First-principles data

crystal & space group & theory & spin magnetization μ₀M [T] \\
\hline
GdPtSbO6 & P312 & r²SCAN+SOC & 0.69 \\
Co10AlB3 & Fm-3m & r²SCAN+SOC & 1.05 \\
Fe9Rh7 & Pm-3m & r²SCAN+SOC & 2.01 \\
HfNi5 & F-43m & r²SCAN+SOC & 0.22 \\
RbMoF6 & Immm & r²SCAN+SOC & 0.06 \\
TiFe4Sn & F-43m & r²SCAN+SOC & 1.13 \\
Y2Fe5B4 & Fmmm & r²SCAN+SOC & 0.45 \\
V4CrCo & P4/mmm & r²SCAN+SOC & 0.11 \\
Zr2MnAg & P4/mmm & r²SCAN+SOC & 0.30 \\
MnCo10B3 & Fm-3m & r²SCAN+SOC & 1.46 \\
ScNi4Pt & F-43m & r²SCAN+SOC & 0.29 \\
Fe3Al4 & I4/mmm & r²SCAN+SOC & 0.54 \\
Mn2Co3Ge & P-3m1 & r²SCAN+SOC & 1.53 \\
Ti2FeNi & P4/mmm & r²SCAN+SOC & 0.11 \\
CaEu(OH)2Br2 & P3m1 & r²SCAN+SOC & 0.55 \\
K2RhCl2F4 & I4/mmm & r²SCAN+SOC & 0.07 \\
Sc3Co2Ni & P4/mmm & r²SCAN+SOC & 0.11 \\
η-carbide Mo3Co3C & - & r²SCAN+SOC & 0.80 \\
VFeAl & I4mm & r²SCAN+SOC & 0.22 \\
Eu2BrClF2 & P4mm & r²SCAN+SOC & 1.32 \\
Cs2VF6 & Immm & r²SCAN+SOC & 0.06 \\
Mn2CrGe & Fm-3m & r²SCAN+SOC & 0.80 \\
spinel Ni2CoS4 & - & r²SCAN+SOC & 0.08 \\
K4EuP2S8 & Ibam & r²SCAN+SOC & 0.21 \\